Crystal  Space group  Functional  Result
Sn$_3$ZnPt$_4$Ca$_2$  No. 115  r²SCAN  EFG V$_{zz}$ (Ca) 1.23 ×10²¹ V/m²; (V$_{xx}$ − V$_{yy}$)/V$_{zz}$ at the Ca site 0.07; absolute value of the nuclear quadrupole coupling constant of calcium 1.21 MHz; highest zero-field quadrupole resonance frequency of the Ca nuclei 0.260 MHz; EFG V$_{zz}$ (Zn) 0.52 ×10²¹ V/m²; (V$_{xx}$ − V$_{yy}$)/V$_{zz}$ at the Zn site 0.00
BiAgP$_2$O$_7$  No. 14  r²SCAN  splitting of the top two valence bands 0.00 eV
AlIn$_2$Pd$_5$  No. 55  r²SCAN  average Bader charge of Pd -0.67 e; average Bader charge of In 0.75 e; average Bader charge of Al 1.82 e
RhLi$_4$O$_4$  No. 2  r2SCAN shifted to the HSE06 gap  real part of the refractive index at 589 nm with the electric field 9° off the a axis 2.81; index of refraction at 589 nm along a principal axis tilted 33° from b 2.05; index of refraction at 589 nm for light polarized 32° from the c-axis 2.41